| Crystal | Space group | System | Theory | Remark | Result | observed |
|---|---|---|---|---|---|---|
| trigonal Mn₆N | P3̄1m | - | DFT-r2SCAN | - | lattice parameter a 4.417 Å; c-axis lattice parameter 4.062 Å; calculated density 8.316 g cm⁻³; average nearest-neighbor distance 1.855 Å; min. N–1NN distance 1.855 Å; longest N–neighbour distance in the first coordination sphere 1.855 Å | - |
| L12 Ni3Co | Pm-3m | - | r2SCAN+SOC | doubtful: the cells may be in different spin or electronic states, so their differences needn't come from the stated change | magnetization M 1.04 Bohr magnetons per atom | Ni3Co (Fm-3m): saturation moment per atom 0.9 μB (extrapolated to 0 K and infinite field, magnetic induction) |
| Se | P3221 | - | HSE06+D3 | - | calculated E_g^dir 2.350 eV | Se (β, P21/c): band gap 1.74 eV |
| rhombohedral chromium hexafluoride | R3̄ | under 1 GPa | DD-RSH-CAM | - | calculated bandgap energy 5.46 eV | - |
| tetragonal GaIn₄N₅ | I4̄ | - | PET-MAD-S 1.6 (machine-learned potential) | - | cell volume per atom 14.7 Å³/atom | - |
| tetragonal Co₆NbTi | P4/mmm | - | r2SCAN+rVV10 | doubtful | cell volume per atom 11.9 Å³/atom | - |
| tetragonal AsBeCs | P4/nmm | - | WC | without LO-TO splitting | highest-frequency Γ mode without LO–TO splitting 492 1/cm | - |
| monoclinic Br₂O₂Pb₂Sr | C2/m | - | rVV10 | - | minimum optical phonon frequency ω_min at the Γ point (imaginary modes negative) 43.01 1/cm | - |
| K2Mg2Si2O7 | P-31m | at 4.5 GPa | DFT-HSE06 | - | calculated bandgap energy 7.33 eV | - |
| cubic MoV₄Zr | F4̄3m | - | AM05 | - | electronic density of states near the Fermi level (within about 0.2 eV) 1.450 states/eV per atom | - |
| tetragonal CaIn₂Se₄ | I422 | - | DFT-HSE06 | - | calculated E_g^dir 2.553 eV | - |
| monoclinic CrCuTe₄ | P2/m | (100) plane strained biaxially by -1.5% | MACE-MPA-0 (machine-learned potential) | - | minimum optical phonon frequency ω_min at the Γ point (imaginary modes negative) 47.28 1/cm | - |
| tetragonal ScZnZr | P4/nmm | lattice fixed to that of ScZrAl | r2SCAN+D3(BJ)-ATM | - | electronic density of states near the Fermi level (within about 0.2 eV) 1.060 states/eV per atom | - |
| Cu2TiBr6 | R-3 | - | rVV10 | doubtful | hole effective mass (harmonic mean over directions) 0.886 m₀ | - |
| Na3TlI4 | Cmmm | - | PET-MAD-S 1.6+D3(BJ) (machine-learned potential) | - | formation energy from the elements -1.48 eV atom⁻¹ | - |
| cubic Al₃GaRu₄ | Im3̄m | - | PET-OMAD-S (machine-learned potential) | - | VRH shear modulus G 97.11 GPa; VRH-averaged elastic modulus E 251.8 GPa; highest Γ-point phonon frequency of the simulation cell 349.7 1/cm; ΔH_mix relative to RuAl (Pm3̄m) and RuGa (Pm3̄m) -4.132 meV per atom; Poisson's ratio from the Hill-averaged bulk and shear moduli 0.296; polycrystalline P-wave velocity 6.200 km s⁻¹ | - |
| orthorhombic Ca₂MnO₃ | Immm | - | DFT-r2SCAN | - | cell volume per atom 12.7 Å³/atom | - |
| tetragonal NiRu₂W | P4/mmm | - | optB86b-vdW | without LO-TO splitting | highest-frequency Γ mode without LO–TO splitting 231 1/cm | - |
| monoclinic Br₂I₂PbZn | C2/m | - | r2SCAN+D3(BJ) | - | calculated bandgap energy 2.62 eV | - |
| Rb5K3S4 | Pm | - | DFT-r2SCAN | - | hole effective mass (harmonic mean over directions) 1.930 m₀ | - |
| hexagonal NiRh₃ | P6̄m2 | - | DFT-PBEsol | not the ground state; doubtful | minimum optical phonon frequency ω_min at the Γ point (imaginary modes negative) 101.5 1/cm; basal-plane ρ_e-ph at room temperature 12.41 μΩ-cm; e-ph resistivity at room temperature (I ∥ c) 10.55 μΩ-cm; electron-phonon coupling constant λ 0.390; electronic mean free path at room temperature 4.454 nm | - |
| tetragonal rutile stannic oxide | - | applied [001]–[110] shear of +1.2% | DFT-r2SCAN | - | strain energy per atom 0.541 meV per atom; shearing stress 1.194 GPa | - |
| trigonal CaHgS₃Zn | P3m1 | - | DFT-PBEsol | - | m_e* 0.12 m₀ | - |
| tetragonal CoHf₂ | I4/mcm | - | DFT-PBEsol | - | cell volume per atom 17.3 Å³/atom | - |